Calculated properties

compound  system  functional  remark  result
Ge-doped tetragonal Hf$_{0.5}$Zr$_{0.5}$O$_2$ (P42/nmc) with 6.25% of the cation sites substituted  film constrained in plane to the (111) net of the polar phase, biaxially strained by 0%, own lowest-energy orientation, alloy modeled by one Hf$_{15}$Zr$_{15}$Ge$_2$O$_{64}$ SQS  LDA  the same calculation in r2SCAN+rVV10 missed its lab check  mean static k value at fixed strain 38.5; out-of-plane static dielectric constant (constant strain, fourfold axis ~55° from the surface normal) 38.2; lowest principal static dielectric constant at constant strain 20.4; intermediate principal value of the clamped static dielectric tensor 46.2; largest principal static dielectric constant at fixed strain 48.9
monoclinic (P21/c) ZrO2 with Si on 12.5% of the cation sites, with the dopants clustered on neighbouring sites  stress-free, Zr28Si4O64 cell  HSE06  -  mean static k value at fixed strain 19.0; lowest principal static dielectric constant at constant strain 16.5; intermediate principal value of the clamped static dielectric tensor 18.3; largest principal static dielectric constant at fixed strain 22.3
monoclinic (P21/c) HfO2 with Al on 3.12% of the cation sites and V on 3.12% of the cation sites  stress-free, one quasi-random Hf30AlVO64 cell  PBEsol  -  mean static k value at fixed strain 20.8; lowest principal static dielectric constant at constant strain 15.8; intermediate principal value of the clamped static dielectric tensor 21.2; largest principal static dielectric constant at fixed strain 25.4
polar orthorhombic (Pca21) Hf0.5Zr0.5O2 with Gd on 6.25% of the cation sites and compensating vacancies on 1.56% of the O sites  (001) film at 0% biaxial strain, one quasi-random Hf15Zr15Gd2O63 cell  LDA  not checked against measurements  mean static k value at fixed strain 23.0; static dielectric constant normal to the film at fixed strain 24.4; direction-averaged optical permittivity 5.26; static dielectric tensor component ε$_{11}$ at fixed strain, with 1 along the long axis a 20.0; strain-clamped static dielectric constant ε$_{bb}$ 24.6; static dielectric constant along the polar c axis at fixed strain 24.4
P42/nmc-phase Hf$_{0.5}$Zr$_{0.5}$O$_2$ whose cation sites are 12.5% V and whose anion sites are 6.25% N  fully relaxed, single Hf$_{14}$Zr$_{14}$V$_4$O$_{60}$N$_4$ SQS  HSE06  the same calculation in r2SCAN+rVV10 missed its lab check; the tetragonal cell is distorted, and is tetragonal only on average  mean static k value at fixed strain 36.4; lowest principal static dielectric constant at constant strain 20.5; intermediate principal value of the clamped static dielectric tensor 40.1; largest principal static dielectric constant at fixed strain 48.7
monoclinic (P21/c) ZrO2 with Ga on 6.25% of the cation sites and compensating vacancies on 1.56% of the O sites  clamped to the polar phase's (001) plane at +1% biaxial strain, in its own lowest orientation, one quasi-random Zr30Ga2O63 cell  r²SCAN  not checked against measurements  mean static k value at fixed strain 19.5; static permittivity normal to the film at fixed strain, with its long axis in the film's plane and its twofold axis in the film's plane 22.3; direction-averaged optical permittivity 4.77; lowest principal static dielectric constant at constant strain 16.4; intermediate principal value of the clamped static dielectric tensor 19.6; largest principal static dielectric constant at fixed strain 22.5
perovskite (SrTiO$_3$)_4 cell with N occupying 1 and F occupying 1 of the O positions  stress-free Pm cell, most stable ordering found, pseudocubic frame with a ≤ b ≤ c, single-domain state at 0 K, strain held fixed  LDA  the same calculation in r2SCAN+rVV10 missed its lab check; functionals give different space groups; the cell is polar, so this may be a frozen ferroelectric's response; omits the quantum motion that keeps real SrTiO3 non-polar  mean zero-frequency dielectric permittivity ε(0) 100; total (electronic + ionic) dielectric constant along a 98.3; static dielectric constant along b 91.7; c-axis static dielectric constant 110
tetragonal (P42/nmc) HfO$_2$:Sr with Sr at a cation-site fraction of 9.38% and compensating V_O at an O-site fraction of 4.69%  fully relaxed, single Hf$_{29}$Sr$_3$O$_{61}$ SQS  r2SCAN+rVV10  this method missed its lab check; the tetragonal cell is distorted, and is tetragonal only on average  mean static k value at fixed strain 26.4; lowest principal static dielectric constant at constant strain 22.9; intermediate principal value of the clamped static dielectric tensor 26.2; largest principal static dielectric constant at fixed strain 30.1
polar orthorhombic (Pca21) HfO2 with La on 6.25% of the cation sites, Y on 6.25% of the cation sites and compensating vacancies on 3.12% of the O sites  stress-free, one quasi-random Hf28La2Y2O62 cell  PBEsol  -  mean static k value at fixed strain 24.9; static dielectric tensor component ε$_{11}$ at fixed strain, with 1 along the long axis a 21.0; strain-clamped static dielectric constant ε$_{bb}$ 25.1; static dielectric constant along the polar c axis at fixed strain 28.5
polar Pca2₁ phase of Hf$_{0.5}$Zr$_{0.5}$O$_2$ with 6.25 cat.% Te  fully relaxed, single Hf$_{15}$Zr$_{15}$Te$_2$O$_{64}$ SQS  LDA  -  mean static k value at fixed strain 24.1; static dielectric tensor component ε$_{11}$ at fixed strain, with 1 along the long axis a 22.1; strain-clamped static dielectric constant ε$_{bb}$ 26.5; static dielectric constant along the polar c axis at fixed strain 23.6
anatase TiO$_2$ supercell of 8 formula units with 1 La and 1 V substituting for Ti  most stable configuration found, fully relaxed cell, monoclinic Cm, parent anatase axes with a ≤ b, monodomain, constant strain, T = 0 K  r2SCAN+rVV10 with PBEsol's Born charges and ε∞  this method missed its lab check; a very soft mode makes the permittivity uncertain along one axis; functionals disagree over twofold along one direction; functionals give different space groups; the cell is polar, so this may be a frozen ferroelectric's response  mean zero-frequency dielectric permittivity ε(0) 57.3; total (electronic + ionic) dielectric constant along a 32.4; static dielectric constant along b 117; c-axis static dielectric constant 22.8
tetragonal (P42/nmc) ZrO2 with Zn on 3.12% of the cation sites and compensating vacancies on 1.56% of the O sites  clamped to the polar phase's (001) plane at -2% biaxial strain, in its own lowest orientation, one quasi-random Zr31ZnO63 cell  LDA  the same calculation in r2SCAN+rVV10 missed its lab check  mean static k value at fixed strain 37.5; out-of-plane static dielectric constant at fixed strain, with the fourfold axis along the film normal 20.7; lowest principal static dielectric constant at constant strain 20.7; intermediate principal value of the clamped static dielectric tensor 42.2; largest principal static dielectric constant at fixed strain 49.6
tetragonal (P42/nmc) ZrO2 with N on 3.12% of the anion sites and F on 3.12% of the anion sites  stress-free, Zr32O60N2F2 cell  r²SCAN  the same calculation in r2SCAN+rVV10 missed its lab check  mean static k value at fixed strain 62.7; lowest principal static dielectric constant at constant strain 19.1; intermediate principal value of the clamped static dielectric tensor 76.9; largest principal static dielectric constant at fixed strain 92.1
tetragonal (P42/nmc) ZrO$_2$:Al with Al at a cation-site fraction of 12.5% and compensating V_O at an O-site fraction of 3.12%  fully relaxed, single Zr$_{28}$Al$_4$O$_{62}$ SQS  r2SCAN+rVV10  this method missed its lab check; the tetragonal cell is distorted, and is tetragonal only on average  mean static k value at fixed strain 26.5; lowest principal static dielectric constant at constant strain 22.1; intermediate principal value of the clamped static dielectric tensor 27.5; largest principal static dielectric constant at fixed strain 30.0
gadolinium and germanium co-doped monoclinic ZrO$_2$ (P21/c) on 6.25% and 3.12% of cation sites respectively, with 1.56% of O sites vacant for charge compensation  fully relaxed, single Zr$_{29}$Gd$_2$GeO$_{63}$ SQS  r²SCAN  -  mean static k value at fixed strain 20.0; lowest principal static dielectric constant at constant strain 16.9; intermediate principal value of the clamped static dielectric tensor 20.8; largest principal static dielectric constant at fixed strain 22.4
polar orthorhombic ZrO$_2$ (space group 29) with cation-site Ca at 3.12% and compensating O vacancies on 1.56% of the O sublattice  (001) film, biaxial strain ε = +1%, one quasi-random cation arrangement in a Zr$_{31}$CaO$_{63}$ cell  LDA  not checked against measurements  mean static k value at fixed strain 25.5; static dielectric constant normal to the film at fixed strain 27.1; direction-averaged optical permittivity 5.42; static dielectric tensor component ε$_{11}$ at fixed strain, with 1 along the long axis a 21.9; strain-clamped static dielectric constant ε$_{bb}$ 27.6; static dielectric constant along the polar c axis at fixed strain 27.1